1. Li2 Lu2 Pd2 Si1 Sn1 [R3m, no. 160]: PET-OMat-S (machine-learned potential) minimum optical phonon frequency ω_min at the Γ point (imaginary modes negative) 61.32 1/cm
2. Mn2 Ni1 W1 [P4/mmm, no. 123]: DFT-PBEsol minimum optical phonon frequency ω_min at the Γ point (imaginary modes negative) 169.5 1/cm
3. Al2 W1 Zr2 [P4/mbm, no. 127]: HSE12s minimum optical phonon frequency ω_min at the Γ point (imaginary modes negative) 83.21 1/cm
4. Br1 I3 K2 Pt1 [Amm2, no. 38]: DFT-PBEsol minimum optical phonon frequency ω_min at the Γ point (imaginary modes negative) 31.90 1/cm
5. Ba1 O3 Zn2 [Immm, no. 71]: SevenNet-l3i5 (machine-learned potential) minimum optical phonon frequency ω_min at the Γ point (imaginary modes negative) 84.55 1/cm
6. Be2 Cd2 Se1 Te3 [P3m1, no. 156]: DFT-PBEsol minimum optical phonon frequency ω_min at the Γ point (imaginary modes negative) 30.24 1/cm
7. Ga1 O1 Y3 [Pm-3m, no. 221]: DFT (r2SCAN) minimum optical phonon frequency ω_min at the Γ point (imaginary modes negative) 100.1 1/cm
8. Fe2 Sn1 Ti1 [P4/mmm, no. 123]: rVV10 minimum optical phonon frequency ω_min at the Γ point (imaginary modes negative) 147.1 1/cm
9. Co6 Mn1 [C2/m, no. 12]: SevenNet-l3i5 (machine-learned potential) minimum optical phonon frequency ω_min at the Γ point (imaginary modes negative) 97.29 1/cm
10. Eu3SnZnTe5 [R3m]: PET-OMat-S (machine-learned potential) minimum optical phonon frequency ω_min at the Γ point (imaginary modes negative) 14.84 1/cm
11. La1 N1 Sc2 Zn1 [P4/mmm, no. 123]: DFT (r2SCAN) minimum optical phonon frequency ω_min at the Γ point (imaginary modes negative) 32.55 1/cm
12. Al4 Cd1 Y1 [F-43m, no. 216]: DFT-PBEsol minimum optical phonon frequency ω_min at the Γ point (imaginary modes negative) 71.47 1/cm
13. Bi1 Cu1 O2 [R-3m, no. 166]: DFT (r2SCAN) minimum optical phonon frequency ω_min at the Γ point (imaginary modes negative) 16.24 1/cm
14. TaRu2Co [Pmm2]: SevenNet-l3i5 (machine-learned potential) minimum optical phonon frequency ω_min at the Γ point (imaginary modes negative) 54.57 1/cm
15. Sb1 Sn1 V6 [Pm-3, no. 200]: DFT-PBEsol minimum optical phonon frequency ω_min at the Γ point (imaginary modes negative) 103.8 1/cm
16. Ag1 Zn5 [Cmmm, no. 65]: DFT-PBEsol minimum optical phonon frequency ω_min at the Γ point (imaginary modes negative) 84.86 1/cm
17. Al2 Ir2 Mn1 Nb2 Ni1 [P-4m2, no. 115]: DFT (r2SCAN) minimum optical phonon frequency ω_min at the Γ point (imaginary modes negative) -37.70 1/cm
18. tetragonal CHN [I4mm, no. 107], 0.5 GPa: r²SCAN+D3(BJ) minimum optical phonon frequency ω_min at the Γ point (imaginary modes negative) 232.1 1/cm
19. wurtz-stannite Cu₂ZnGeSe₄: PET-OMat-S (machine-learned potential) minimum optical phonon frequency ω_min at the Γ point (imaginary modes negative) 45.85 1/cm
20. Co1 Cu1 Rh1 Ti1 [F-43m, no. 216]: MACE-MPA-0 (machine-learned potential) minimum optical phonon frequency ω_min at the Γ point (imaginary modes negative) 181.4 1/cm
21. half-Heusler HfNiSn: DFT-PBEsol minimum optical phonon frequency ω_min at the Γ point (imaginary modes negative) 173.1 1/cm, signed birefringence (nε − nω) 0.000
22. Br1 Cs1 I1 Rb1 [P4/mmm, no. 123], [100] axis strained uniaxially by -3%: PET-OMAD-S (machine-learned potential) minimum optical phonon frequency ω_min at the Γ point (imaginary modes negative) 22.68 1/cm
23. Cd1 Ge1 O6 Te1 [P312, no. 149]: DFT-PBEsol minimum optical phonon frequency ω_min at the Γ point (imaginary modes negative) 123.8 1/cm, orientationally averaged electronic relative permittivity εr,∞ 4.184, mean long-wavelength refractive index 2.046, signed birefringence (nε − nω) -0.152
24. C₆H₈N₂O₂ [P2₁/c, no. 14], 3 GPa: rVV10 minimum optical phonon frequency ω_min at the Γ point (imaginary modes negative) 66.91 1/cm